a-InGaZnO4 obtained at a quenching rate of 3 K ps⁻¹, O atom (neighbours Ga at 1.83 Å (which has 4 O), Zn at 1.93 Å (5 O), In at 2.05 Å (5 O)), quenched structure 3, no defects, broadening of 1 eV, energy axis shifted so the ZnO peak matches experiment | LAK with a full core hole on r2SCAN geometries (remark: such values missed their lab check; a learned potential made the glass) | onset of the O K-edge absorption (where the cross-section reaches 0.25 Mb) 532.11 eV | centroid of the O K-edge absorption (over 528 to 548 eV) 538.31 eV | peak energy of the O K-edge absorption (1st of 3 peaks) 535.4 eV | peak energy of the O K-edge absorption (2nd of 3 peaks) 542.2 eV | peak energy of the O K-edge absorption (3rd of 3 peaks) 545.5 eV
amorphous In-Ga-Zn oxide (In:Ga:Zn = 3:1:1), O atom (neighbours Ga at 1.89 Å (which has 4 O), Zn at 1.91 Å (5 O), In at 2.11 Å (5 O), In at 2.29 Å (5 O)), defect-free, quenched sample 4, 1 eV broadening, energy scale calibrated to ZnO's measured peak | LAK with a full core hole on r2SCAN geometries (remark: such values missed their lab check; a learned potential made the glass) | onset of the O K-edge absorption (where the cross-section reaches 0.25 Mb) 532.60 eV | centroid of the O K-edge absorption (over 528 to 548 eV) 538.45 eV | peak energy of the O K-edge absorption (the only peak) 536.6 eV
a-In–Ga–Zn–O with cation ratio In:Ga:Zn = 2:1:2, O atom (neighbours Ga at 1.78 Å (which has 4 O), Ga at 1.91 Å (5 O), In at 2.15 Å (6 O)), quenched structure 4, no defects, broadening of 1 eV, energy axis shifted so the ZnO peak matches experiment | r2SCAN with a full core hole (remark: such values missed their lab check; a learned potential made the glass) | onset of the O K-edge absorption (where the cross-section reaches 0.25 Mb) 532.49 eV | centroid of the O K-edge absorption (over 528 to 548 eV) 539.05 eV | peak energy of the O K-edge absorption (1st of 3 peaks) 534.3 eV | peak energy of the O K-edge absorption (2nd of 3 peaks) 537.8 eV | peak energy of the O K-edge absorption (3rd of 3 peaks) 541.6 eV
a-In–Ga–Zn–O with cation ratio In:Ga:Zn = 1:3:6, O atom (of a hydroxyl; neighbours Ga at 1.91 Å (which has 5 O), In at 2.23 Å (6 O), Zn at 2.24 Å (6 O); H at 0.994 Å; 0.99 Å from the defect) at interstitial H (charge +1; as a hydroxyl; nearest metals Ga at 2.3 Å, Zn at 2.5 Å, In at 2.6 Å, In at 2.9 Å and Ga at 2.9 Å), 1 eV broadening, energies calibrated against the measured ZnO peak | LAK with a full core hole on r2SCAN geometries (remark: such values missed their lab check; a learned potential made the glass) | onset of the O K-edge absorption (where the cross-section reaches 0.25 Mb) 533.77 eV | centroid of the O K-edge absorption (over 528 to 548 eV) 539.82 eV | peak energy of the O K-edge absorption (1st of 2 peaks) 537.2 eV | peak energy of the O K-edge absorption (2nd of 2 peaks) 539.1 eV
a-In–Ga–Zn–O with cation ratio In:Ga:Zn = 4:1:1, O atom (neighbours Zn at 2.05 Å (which has 4 O), Ga at 2.05 Å (5 O), In at 2.17 Å (5 O), In at 2.23 Å (5 O)), quenched structure 4, no defects, broadening of 1 eV, energy axis shifted so the ZnO peak matches experiment | r2SCAN with half a core hole (remark: such values missed their lab check; a learned potential made the glass) | onset of the O K-edge absorption (where the cross-section reaches 0.25 Mb) 531.21 eV | centroid of the O K-edge absorption (over 528 to 548 eV) 538.48 eV | peak energy of the O K-edge absorption (1st of 3 peaks) 534.6 eV | peak energy of the O K-edge absorption (2nd of 3 peaks) 537.9 eV | peak energy of the O K-edge absorption (3rd of 3 peaks) 541.9 eV
amorphous In-Ga-Zn oxide (In:Ga:Zn = 5:1:6), O atom (neighbours Zn at 2.01 Å (which has 4 O), Zn at 2.04 Å (4 O), In at 2.09 Å (5 O), In at 2.12 Å (6 O)), defect-free, quenched sample 4, 1 eV broadening, energy scale calibrated to ZnO's measured peak | LAK with a full core hole on r2SCAN geometries (remark: such values missed their lab check; a learned potential made the glass) | onset of the O K-edge absorption (where the cross-section reaches 0.25 Mb) 531.75 eV | centroid of the O K-edge absorption (over 528 to 548 eV) 538.78 eV | peak energy of the O K-edge absorption (1st of 3 peaks) 534.1 eV | peak energy of the O K-edge absorption (2nd of 3 peaks) 539.6 eV | peak energy of the O K-edge absorption (3rd of 3 peaks) 545.6 eV
a-In–Ga–Zn–O with cation ratio In:Ga:Zn = 1:1:4, O atom (of a hydroxyl; neighbours Zn at 1.99 Å (which has 4 O), Zn at 2.04 Å (5 O), Zn at 2.14 Å (5 O); H at 0.984 Å; 0.98 Å from the defect) at interstitial H (charge +1; as a hydroxyl; nearest metals Zn at 2.3 Å, Zn at 2.4 Å, Zn at 2.4 Å, Zn at 2.6 Å and Zn at 2.7 Å), 1 eV broadening, energies calibrated against the measured ZnO peak | r2SCAN with a full core hole (remark: such values missed their lab check; a learned potential made the glass; includes a lasting rearrangement of the glass) | onset of the O K-edge absorption (where the cross-section reaches 0.25 Mb) 533.97 eV | centroid of the O K-edge absorption (over 528 to 548 eV) 539.42 eV | peak energy of the O K-edge absorption (1st of 2 peaks) 537.1 eV | peak energy of the O K-edge absorption (2nd of 2 peaks) 538.3 eV
a-In–Ga–Zn–O with cation ratio In:Ga:Zn = 10:1:1, O atom (neighbours Ga at 1.87 Å (which has 4 O), In at 2.11 Å (4 O), In at 2.15 Å (5 O); 2.5 Å from the defect) at an O vacancy (charge 0; the missing O was bonded to 3 In; nearest metals In at 1.8 Å, In at 2.3 Å, In at 2.3 Å, In at 3.1 Å and In at 3.6 Å), 1 eV broadening, energies calibrated against the measured ZnO peak | r2SCAN with a full core hole (remark: such values missed their lab check; a learned potential made the glass; it may ionize in a larger cell) | onset of the O K-edge absorption (where the cross-section reaches 0.25 Mb) 531.43 eV | centroid of the O K-edge absorption (over 528 to 548 eV) 538.35 eV | peak energy of the O K-edge absorption (1st of 3 peaks) 534.2 eV | peak energy of the O K-edge absorption (2nd of 3 peaks) 537.0 eV | peak energy of the O K-edge absorption (3rd of 3 peaks) 545.6 eV
amorphous In-Zn oxide (In:Zn = 1:3), O atom (neighbours Zn at 1.98 Å (which has 4 O), In at 2.10 Å (5 O), In at 2.13 Å (5 O), In at 2.40 Å (6 O)), defect-free, quenched sample 1, 1 eV broadening, energy scale calibrated to ZnO's measured peak | LAK with a full core hole on r2SCAN geometries (remark: such values missed their lab check; a learned potential made the glass) | onset of the O K-edge absorption (where the cross-section reaches 0.25 Mb) 531.74 eV | centroid of the O K-edge absorption (over 528 to 548 eV) 538.20 eV | peak energy of the O K-edge absorption (the only peak) 536.4 eV
a-In–Ga–Zn–O with cation ratio In:Ga:Zn = 1:1:2, O atom (neighbours Zn at 2.02 Å (which has 4 O), In at 2.15 Å (5 O), In at 2.15 Å (6 O), In at 2.17 Å (5 O)), quenched structure 2, no defects, broadening of 1 eV, energy axis shifted so the ZnO peak matches experiment | r2SCAN with a full core hole (remark: such values missed their lab check; a learned potential made the glass) | onset of the O K-edge absorption (where the cross-section reaches 0.25 Mb) 531.86 eV | centroid of the O K-edge absorption (over 528 to 548 eV) 538.42 eV | peak energy of the O K-edge absorption (1st of 3 peaks) 533.4 eV | peak energy of the O K-edge absorption (2nd of 3 peaks) 537.0 eV | peak energy of the O K-edge absorption (3rd of 3 peaks) 539.1 eV
In-Zn-O in the amorphous phase (In:Zn at. ratio 1:1), O atom (neighbours Zn at 1.93 Å (which has 4 O), In at 2.04 Å (5 O), In at 2.13 Å (6 O)), quenched structure 1, no defects, broadening of 1 eV, energy axis shifted so the ZnO peak matches experiment | LAK with a full core hole on r2SCAN geometries (remark: such values missed their lab check; a learned potential made the glass) | onset of the O K-edge absorption (where the cross-section reaches 0.25 Mb) 531.23 eV | centroid of the O K-edge absorption (over 528 to 548 eV) 538.35 eV | peak energy of the O K-edge absorption (1st of 4 peaks) 532.9 eV | peak energy of the O K-edge absorption (2nd of 4 peaks) 534.8 eV | peak energy of the O K-edge absorption (3rd of 4 peaks) 537.1 eV | peak energy of the O K-edge absorption (4th of 4 peaks) 538.8 eV
amorphous Ga2O3 (a-Ga2O3), O atom (neighbours Ga at 1.85 Å (which has 4 O), Ga at 1.87 Å (5 O), Ga at 1.90 Å (5 O)), quenched structure 4, no defects, broadening of 1 eV, energy axis shifted so the ZnO peak matches experiment | r2SCAN with a full core hole (remark: such values missed their lab check; a learned potential made the glass) | onset of the O K-edge absorption (where the cross-section reaches 0.25 Mb) 532.89 eV | centroid of the O K-edge absorption (over 528 to 548 eV) 539.37 eV | peak energy of the O K-edge absorption (1st of 2 peaks) 534.4 eV | peak energy of the O K-edge absorption (2nd of 2 peaks) 539.0 eV
In-Ga-O in the amorphous phase (In:Ga at. ratio 3:1), O atom (neighbours In at 2.13 Å (which has 7 O), In at 2.14 Å (5 O), In at 2.16 Å (6 O), In at 2.32 Å (6 O)), quenched structure 1, no defects, broadening of 1 eV, energy axis shifted so the ZnO peak matches experiment | LAK with a full core hole on r2SCAN geometries (remark: such values missed their lab check; a learned potential made the glass) | onset of the O K-edge absorption (where the cross-section reaches 0.25 Mb) 531.77 eV | centroid of the O K-edge absorption (over 528 to 548 eV) 538.29 eV | peak energy of the O K-edge absorption (1st of 3 peaks) 533.6 eV | peak energy of the O K-edge absorption (2nd of 3 peaks) 536.0 eV | peak energy of the O K-edge absorption (3rd of 3 peaks) 537.7 eV
amorphous In-Ga-Zn oxide (In:Ga:Zn = 1:3:2), O atom (neighbours Ga at 1.87 Å (which has 4 O), Zn at 1.95 Å (4 O), In at 2.15 Å (6 O), In at 2.24 Å (6 O)), defect-free, quenched sample 2, 1 eV broadening, energy scale calibrated to ZnO's measured peak | r2SCAN with half a core hole (remark: such values missed their lab check; a learned potential made the glass) | onset of the O K-edge absorption (where the cross-section reaches 0.25 Mb) 532.54 eV | centroid of the O K-edge absorption (over 528 to 548 eV) 539.06 eV | peak energy of the O K-edge absorption (1st of 3 peaks) 536.3 eV | peak energy of the O K-edge absorption (2nd of 3 peaks) 538.1 eV | peak energy of the O K-edge absorption (3rd of 3 peaks) 539.6 eV
a-In–Ga–Zn–O with cation ratio In:Ga:Zn = 4:2:3, O atom (of those within 4 Å) whose 1s level changes most at an O vacancy (charge +2) | LAK with a full core hole on r2SCAN geometries (remark: such values missed their lab check; a learned potential made the glass; some sites aren't minima in HSE06; some sites include a lasting rearrangement of the glass) | onset of the O K-edge absorption (where the cross-section reaches 0.25 Mb, with 1 eV broadening, calibrated to ZnO's measured peak, mean over 16 sites) 531.70 eV | onset of the O K-edge absorption (where the cross-section reaches 0.25 Mb, with 1 eV broadening, calibrated to ZnO's measured peak, lowest of 16 sites) 530.43 eV | onset of the O K-edge absorption (where the cross-section reaches 0.25 Mb, with 1 eV broadening, calibrated to ZnO's measured peak, highest of 16 sites) 533.14 eV | scatter (1σ) of the onset of the O K-edge absorption (over 16 sites) 0.76 eV | centroid of the O K-edge absorption (over 528 to 548 eV, with 1 eV broadening, calibrated to ZnO's measured peak, mean over 16 sites) 538.33 eV | centroid of the O K-edge absorption (over 528 to 548 eV, with 1 eV broadening, calibrated to ZnO's measured peak, lowest of 16 sites) 537.91 eV
a-In–Ga–Zn–O with cation ratio In:Ga:Zn = 3:1:2, O atom (neighbours Zn at 2.01 Å (which has 4 O), In at 2.14 Å (5 O), In at 2.21 Å (6 O), In at 2.23 Å (5 O)), quenched structure 4, no defects, broadening of 1 eV, energy axis shifted so the ZnO peak matches experiment | LAK with a full core hole on r2SCAN geometries (remark: such values missed their lab check; a learned potential made the glass) | onset of the O K-edge absorption (where the cross-section reaches 0.25 Mb) 531.35 eV | centroid of the O K-edge absorption (over 528 to 548 eV) 538.14 eV | peak energy of the O K-edge absorption (1st of 3 peaks) 532.6 eV | peak energy of the O K-edge absorption (2nd of 3 peaks) 536.3 eV | peak energy of the O K-edge absorption (3rd of 3 peaks) 540.1 eV
a-In–Ga–Zn–O with cation ratio In:Ga:Zn = 2:1:1, O atom (neighbours Zn at 1.93 Å (which has 4 O), Zn at 1.95 Å (4 O), In at 2.14 Å (6 O), Ga at 2.16 Å (5 O); 3.12 Å from the defect) at an O vacancy (charge 0; the missing O was bonded to 1 Ga and 2 Zn; nearest metals Ga at 1.6 Å, Zn at 1.6 Å, Zn at 2.8 Å, Zn at 3.0 Å and Zn at 3.3 Å), 1 eV broadening, energies calibrated against the measured ZnO peak | r2SCAN with half a core hole (remark: such values missed their lab check; a learned potential made the glass) | onset of the O K-edge absorption (where the cross-section reaches 0.25 Mb) 531.93 eV | centroid of the O K-edge absorption (over 528 to 548 eV) 538.83 eV | peak energy of the O K-edge absorption (1st of 2 peaks) 535.1 eV | peak energy of the O K-edge absorption (2nd of 2 peaks) 539.3 eV
a-In–Ga–Zn–O with cation ratio In:Ga:Zn = 1:2:1, O atom (of a hydroxyl; neighbours Ga at 2.07 Å (which has 5 O), In at 2.23 Å (6 O), In at 2.25 Å (5 O); H at 0.978 Å; 0.98 Å from the defect) at interstitial H (charge +1; as a hydroxyl; nearest metals Ga at 2.5 Å, In at 2.7 Å, Zn at 2.7 Å, In at 2.9 Å and Ga at 2.9 Å), 1 eV broadening, energies calibrated against the measured ZnO peak | LAK with a full core hole on r2SCAN geometries (remark: such values missed their lab check; a learned potential made the glass) | onset of the O K-edge absorption (where the cross-section reaches 0.25 Mb) 533.81 eV | centroid of the O K-edge absorption (over 528 to 548 eV) 539.72 eV | peak energy of the O K-edge absorption (1st of 3 peaks) 536.2 eV | peak energy of the O K-edge absorption (2nd of 3 peaks) 538.5 eV | peak energy of the O K-edge absorption (3rd of 3 peaks) 545.9 eV